Calculated properties

At the LAK on r2SCAN geometries level, an O atom (bonded to 3 Ga; 2.92 Å from the defect) at an O vacancy (charge +2; the missing O was bonded to 3 Ga; nearest metals Ga at 1.9 Å, Ga at 2.2 Å, Ga at 2.9 Å, Ga at 3.0 Å and Ga at 3.2 Å) in Ga<sub>2</sub>O<sub>3</sub> with an amorphous structure (remark: such values missed their lab check; a learned potential made the glass; includes a lasting rearrangement of the glass) shows a C_Q(¹⁷O) of 5.34 MHz. According to LC-ωPBE-D3(BJ)/SMD//B3LYP-D4, the aqueous cleavage of the Ge-Ge bond of Ge(GeH3)(OH)2-GeH3 (a cluster model of germanium) by HF2⁻ (1 further explicit water, etchant at 1 mol/L, associative path) (remark: this method missed its lab check; with so few waters the separated reactants lie too high, so the etchant seems too reactive) has a relative free energy of the product complex (PC) at 25 °C, with the sum of the isolated reactants set to zero of -3.0 kJ mol⁻¹. At the r2SCAN level, F on O's site next to Ge on La's site in hexagonal La2O3 (space group P-3m1) (charge +2, on the O site with 6 La at 2.73 Å) (remark: such values missed their lab check) shows an initial-state O 1s core-level binding-energy shift relative to the perfect crystal, averaged over 2 atoms 1.8 Å from the defect center of 1.16 eV, an O 1s binding energy shift relative to defect-free bulk in the initial-state approximation (single atom 3.1 Å from the defect centre) of 1.15 eV, an O 1s binding energy shift relative to defect-free bulk in the initial-state approximation (single atom 3.2 Å from the defect centre) of 1.05 eV, an initial-state O 1s core-level binding-energy shift relative to the perfect crystal, averaged over 2 atoms 3.4 Å from the defect center of 0.20 eV and an initial-state O 1s core-level binding-energy shift relative to the perfect crystal, averaged over 2 atoms 4.3 Å from the defect center of 0.14 eV. At the transition-state theory on HSE06-D3(BJ)//r2SCAN+rVV10 level, the etch step (*Ge)2(*SiH)Ge• + IF5(g) → (*Ge)2(*SiH)GeF + IF4(g) (the dangling bond taking F from IF5) on (100) surface of Si<sub>0.5</sub>Ge<sub>0.5</sub> in the 2×1 reconstruction with one H at each end of every dimer (in-plane cell area of 1.22 nm²) (remark: this method missed its lab check on barriers; a barrierless path may exist; one random arrangement of the alloy; semilocal DFT tends to lower or remove radicals' barriers) shows a log10 of the forward rate per vacant site (s⁻¹) from the gas at a reactant partial pressure of 1 Torr and 25 °C of 3.8, a log10 of the forward rate per vacant site (s⁻¹) from the gas at a reactant partial pressure of 1 Torr and 250 °C of 3.2, a log10 of the forward rate per vacant site (s⁻¹) from the gas at a reactant partial pressure of 1 Torr and 600 °C of 3.1, a log10 k (k in s⁻¹, reaction from the adsorbed state, 25 °C) of 9.4, a log10 k (k in s⁻¹, reaction from the adsorbed state, 250 °C) of 11.1 and a log10 k (k in s⁻¹, reaction from the adsorbed state, 600 °C) of 12.0. According to harmonic transition-state theory on RPBE//rev-vdW-DF2, the splitting of surface-bound AlI<sub>3</sub> into surface-bound AlI<sub>2</sub> and I on the Al/Ir-terminated (110) face of IrAl already carrying 3.9 adsorbed aluminum atoms per square nanometer (A = 1.02 nm²) (remark: it may split as it lands; may be too fast, as any rise to the separated fragments isn't counted) has a log10 k<sub>fwd</sub> (s⁻¹) at 200 °C of 12.2, a log10 k<sub>fwd</sub> (s⁻¹) at 300 °C of 12.2 and a log10 k<sub>fwd</sub> (s⁻¹) at 400 °C of 12.3. According to LAK on r2SCAN geometries, the O atom (of those within 4 Å) whose 1s level changes most at an O vacancy (charge 0) in amorphous Ga-Zn oxide (Ga:Zn = 1:5) (remark: such values missed their lab check; a learned potential made the glass; some sites include a lasting rearrangement of the glass) has an absolute value of C_Q(¹⁷O), averaged over 28 sites of 3.22 MHz, a minimum magnitude of the ¹⁷O quadrupolar coupling constant C_Q over 28 sites of 1.61 MHz, a maximum magnitude of the ¹⁷O quadrupolar coupling constant C_Q over 28 sites of 5.10 MHz, a variability (1 SD) in the magnitude of the ¹⁷O QCC (C_Q) across 28 sites of 0.89 MHz, a mean absolute nuclear quadrupole coupling constant C_Q of oxygen-17 across the 8 sites bonded to 1 gallium and 2 zinc neighbours of 3.95 MHz and a mean absolute nuclear quadrupole coupling constant C_Q of oxygen-17 across the 6 sites bonded to 1 gallium and 3 zinc neighbours of 2.88 MHz. At the r2SCAN-D4/SMD//B3LYP-D4 level, H<sub>2</sub>O<sub>2</sub>-mediated cleavage of the Zr–N bond in aqueous solution (O–O bond preserved, oxidised zirconium nitride surface modelled as a ZrF<sub>3</sub>-NH<sub>2</sub> cluster) (extra explicit waters: 3, etchant: 1 M, path: new group binds to the metal first) (remark: this method missed its lab check; the change with temperature is unreliable; the metal has fewer neighbors than in many solids, so may react far more easily than its film; the metal may hold too few waters; ωB97M-V's barriers on metals are below measured ones) shows a log10 k (Eyring, per bond, k in s⁻¹, 80 °C, 1 M etchant) of 5.2. At the r2SCAN level, an O atom (bonded to 3 In and 1 Ga; 2.47 Å from the defect) at an O vacancy (charge 0; the missing O was bonded to 4 In; nearest metals In at 1.8 Å, In at 2.0 Å, In at 2.4 Å, In at 2.7 Å and In at 3.6 Å) in amorphous In-Ga-Zn oxide (In:Ga:Zn = 4:1:1) (remark: such values missed their lab check; a learned potential made the glass; it may ionize in a larger cell) shows a C_Q(¹⁷O) of -1.95 MHz and an asymmetry parameter η of the electric field gradient tensor of 0.73. According to transition-state theory on PBEsol with r2SCAN+rVV10's prefactor, an individual tin adatom on the surface of monolayer 1T-PtS<sub>2</sub> (remark: the same calculation in r2SCAN+rVV10 missed its lab check on barriers; only a scale, as the barrier is under 3 kT) has a hop frequency per pathway in the easiest direction at 25 °C of 2.4e+11 s⁻¹, a hop frequency per pathway in the easiest direction at 100 °C of 4e+11 s⁻¹, a hop frequency per pathway in the easiest direction at 250 °C of 7.1e+11 s⁻¹ and a hop frequency per pathway in the easiest direction at 400 °C of 9.9e+11 s⁻¹. At the LAK on r2SCAN geometries level, a Ga atom (neighbours O at 1.78, 1.80, 1.88 and 2.01 Å; nearest metal Ga at 2.80 Å; 2.1 Å from the defect) at an O vacancy (charge +1; the missing O was bonded to 3 Ga; nearest metals Ga at 2.1 Å, Ga at 2.5 Å, Ga at 2.6 Å, Zn at 2.7 Å and Ga at 3.5 Å) in amorphous 1:3:2 indium-gallium-zinc oxide (remark: a learned potential made the glass; this form is never the stable one in HSE06) shows an integrated s spin density within the atom's PAW sphere of 0.005 electrons, a spin-up minus spin-down p occupancy of the atom's PAW sphere of 0.006 electrons and a spin-up minus spin-down d occupation in the atom's PAW sphere of 0.001 electrons. At the HSE06 level, N substituting for O together with added H near the amorphous SiO<sub>2</sub>/amorphous InGaZnO<sub>4</sub> interface (structural model 2) (3.5 Å deep in a-InGaZnO<sub>4</sub>, measured from interface 2) (remark: one site in one model) shows a net spin moment, q = 0 of 0.00 μB. According to ωB97X-D3(BJ), the reactant complex of the gas-phase protolysis Sc(Me-amd)Cp2 + N2H4 → Sc(Me-amd)(NH2NH)Cp + CpH (singlet; Me-amd: N,N'-dimethylacetamidinate) has a r(H–C) for the bond made in the reaction of 2.57 Å and a MBO of the H–C bond that forms in the reaction of 0.00. According to ωB97M-V//ωB97X-D3(BJ), the vapor-phase conversion of TaF<sub>5</sub> and GeH<sub>4</sub> into TaHF<sub>4</sub> and GeH<sub>3</sub>F by exchange of ligands (remark: not checked against measurements; the saddle lies below the separated products) has an enthalpy of the singlet transition state relative to the separated reactants at 298 K of 91.7 kJ mol⁻¹. According to HSE06+D3(BJ), interstitial oxygen close to the interface of a-HfO<sub>2</sub> on 1L MoS<sub>2</sub> (0.2 Å into the monolayer MoS2 from interface 2, bonded to 1 Hf + 1 S at charge 0, bonded to 1 H + 2 Hf at charge -2) (remark: one site in one model; a metastable level; the defect moves or rebonds away from this site; its depth differs with its charge; this method missed its lab check) has an E(-1/-2) − E<sub>v</sub>, 1L-MoS<sub>2</sub> of 1.75 eV, an adiabatic (-1/-2) trap level below the monolayer MoS<sub>2</sub> conduction band of 0.37 eV, a (-1/-2) charge transition level above the VBM of amorphous HfO<sub>2</sub> of 2.66 eV and a conduction band minimum of amorphous HfO<sub>2</sub> minus the (-1/-2) charge transition level of 2.89 eV. At the LDA level, Fe-substituted AlN in the rocksalt structure (Fe cation-site fraction 4.17%) (zero stress, one Al<sub>46</sub>Fe<sub>2</sub>N<sub>48</sub> special quasirandom structure (SQS)) (remark: not checked against measurements) shows a unit-cell edge length a of 4.007 Å. At the DD-PBE0 on r2SCAN geometries level, an extra Mg atom in hydrogenated amorphous silicon carbonitride (SiCN:H) with 21% H (Fermi level at mid-gap) (remark: not checked against measurements; the glass is a bond-switching model; no lower charge was tried; the guest binds to a flaw of the glass in some cells) shows a preferred charge state of 0.00 e. According to HSE06, Hf<sub>0.5</sub>Zr<sub>0.5</sub>O<sub>2</sub>:Y,P (3.12 and 3.12 cat%, respectively) in the monoclinic P21/c phase (zero stress, one Hf<sub>15</sub>Zr<sub>15</sub>YPO<sub>64</sub> special quasirandom structure (SQS)) (remark: not checked against measurements) has a pseudocubic short-axis length of 5.164 Å, an intermediate edge length of the pseudocubic cell of 5.167 Å and a longest edge of the pseudocubic cell of 5.337 Å. According to HSE06 on r2SCAN geometries, crystalline germanium (Fd-3m) doped to 1.4×10²¹ cm⁻³ with substitutional magnesium (3.12 atomic percent) (periodically doped with neutral impurities, r2SCAN cell parameters from before doping, excluding SOC, CB edge read at the L point) (remark: not checked against measurements) has a VBM shift upon doping, with host-core alignment of 0.368 eV, a valence-band-edge spectral weight after doping of 82 %, an atom-projected weight of Mg at the valence band edge E<sub>V</sub> of 2.0 %, an energy shift of the bottom of the conduction band on doping, with the cores of the host atoms lined up of 0.127 eV, a spectral weight retained by the conduction band edge of 84 % and a fraction of the conduction band edge state on magnesium of 0.3 %. At the HSE06 level, a Zr–La defect pair (Zr<sub>Hf</sub>–La<sub>Hf</sub>) in monoclinic HfO<sub>2</sub> (total spin moment of 1 μB in the 0 charge state and 0 μB in the -1 charge state) (remark: such energies were too low in their lab check) shows a vertical PL energy, conduction band electron captured by the defect at q = 0 of 3.41 eV. According to RPBE + transition-state theory with a kT/h prefactor, a near-interface Ga dangling bond with three N back-bonds at SiO<sub>2</sub> on both polar faces of GaN (0.7 Å into the GaN from interface 1, the Ga face, (0001), of GaN against SiO2, total charge 0, reaction: among the atoms of Ga-F + H2O, a step that breaks Ga-O, Ga-F and O-H and forms Ga-O, Ga-O and F-H) (remark: one path at one site in one model; a more direct path may be much lower; an end point may not be fully relaxed; may include a change elsewhere in the stack; not checked against measurements) has a log₁₀ of the forward reaction rate (s⁻¹) including zero-point energy at 125 °C of -3.2 and a log₁₀ of the forward reaction rate (s⁻¹) including zero-point energy at 400 °C of 3.6. According to r2SCAN+rVV10//rev-vdW-DF2, the SiH<sub>2</sub>I adsorbate on a tetragonal MoSi<sub>2</sub>(112) slab with Si termination and a pre-existing Br adlayer of 6.5 atoms nm⁻² (A = 1.24 nm²) (remark: the same calculation in rev-vdW-DF2 missed its lab check on clean surfaces; the surface itself rearranges; the layer has a lower arrangement that the search missed) has a ΔE<sub>form</sub> with SiH<sub>4</sub>, HI and H<sub>2</sub> gases as the energy reference of -0.75 eV and an E<sub>ads</sub> − E<sub>ads</sub>(clean surface), positive if weaker of 1.07 eV. At the RPBE//rev-vdW-DF2 level, the reaction Al(N(CH3)2)2(dmap)* → Al(N(CH3)2)2* + dmap* on Al-terminated Ni2Al3(10-11) (dmap: 1-dimethylamino-2-propoxide) (remark: this method puts whole depositions too far uphill) shows an energy change of the surface reaction, each species adsorbed on its own of -0.22 eV. According to PBEsol ΔSCF on HSE06 geometries, an Al atom (bonded to 5 O at 1.84 to 2.12 Å and 1 As at 2.73 Å; bonded to the added O; 1.4 Å into the amorphous Al2O3 from the interface) at an As dangling bond (backed by one Al, one Ga and one In) with added OH (charge -1; spin moment 1 μB; 0.1 Å into the In0.5Ga0.5As from the interface) in a stack of Al<sub>2</sub>O<sub>3</sub>/As-terminated In<sub>0.5</sub>Ga<sub>0.5</sub>As(001) (remark: atoms' shifts narrowly missed their lab check; one small model of the interface; the alloy is an ordered stand-in; the mean of any spin-split line; the passivant doesn't stay bonded at the defect; the defect has rebonded away from its first site; the frozen core made Al's shifts 12% off in test molecules) has an Al 2p XPS peak shift toward higher binding energy from the average position inside the amorphous Al<sub>2</sub>O<sub>3</sub> before the defect is introduced of -0.73 eV. According to r2SCAN, P on the O site in c-In<sub>2</sub>O<sub>3</sub> (net charge +3, off-centre P in the optimised geometry, akin to an interstitial with an adjacent vacancy) has a distance r(P–O) to the 2 nearest O atoms adjacent to P or to its site before relaxation of 1.63 Å, a spring constant for stretching between phosphorus and each of the 2 closest oxygen atoms adjacent to it or to its initial position of 20.3 eV/Å², an interatomic distance between P and the closest of the indium atoms neighboring it or its unrelaxed position of 2.46 Å, a P–In bond-stretching force constant (closest In atom among the neighbours of P and of its original site) of 9.4 eV/Å², an interatomic distance from P to its 2nd nearest In among the neighbours of P and of its original site of 2.78 Å and a P–In bond-stretching force constant k (2nd closest In among the neighbours of P and of its original site) of 3.6 eV/Å².